Computed values

r2SCAN-D4/SMD//B3LYP-D4 predicts that the aqueous cleavage of the Hf-N bond of Hf(OH)3-NHHf(OH)3 (a cluster model of the oxidised surface of a nitride of Hf) by HF (3 further explicit waters, etchant at 1 mol/L, a path on which the metal first binds the new group) (remark: this method missed its lab check; the change with temperature is unreliable; the metal has fewer neighbors than in many solids, so may react far more easily than its film; the metal may hold too few waters; ωB97M-V's barriers on metals are below measured ones; forms with a further bridge, which can be much lower, were left out) has a log10 of the Eyring rate constant per bond (s⁻¹) at 80 °C and 1 M etchant of 4.2.
r2SCAN meta-GGA predicts that an In atom (neighbours O at 2.03, 2.07, 2.20 and 2.21 Å; H at 1.86 Å; nearest metal Ga at 3.10 Å; 1.86 Å from the defect) at interstitial H (charge -1; as H on metal; nearest metals In at 1.9 Å, In at 2.2 Å, In at 2.7 Å, In at 2.8 Å and Ga at 2.9 Å) in a-InGaZnO (In:Ga:Zn = 3:2:1) (remark: such values missed their lab check, which had only other elements; a learned potential made the glass; usually not the lowest form at this charge; the sign means little, as η is near 1) has a C_Q (e²qQ/h) of ¹¹⁵In of 236 MHz and an electric-field-gradient (EFG) asymmetry η of 0.97.
transition-state theory on r2SCAN+rVV10 gives a single adatom of Rh at a step of type A (square microfacet) on Au(111) (remark: this method missed its lab check on barriers; the adatom is metastable, as it's lower once it enters or rearranges the surface; the prefactor is assumed, and may be tenfold off; only a scale, as the barrier is under 3 kT) an exchange rate per path for step descent at 25 °C of 7.7e+11 s⁻¹, an exchange rate per path for step descent at 100 °C of 9.3e+11 s⁻¹, an exchange rate per path for step descent at 250 °C of 1.1e+12 s⁻¹ and an exchange rate per path for step descent at 400 °C of 1.3e+12 s⁻¹.
TASK on r2SCAN geometries predicts that InN (P63mc) with Sn on 6.25% of the In sites (2.0×10²¹ cm⁻³) (periodic array of neutral dopants, at the undoped r2SCAN lattice, no spin-orbit coupling) (remark: not checked against measurements) has an EF − EC (undoped host with the same number of electrons in jellium) of 2.095 eV.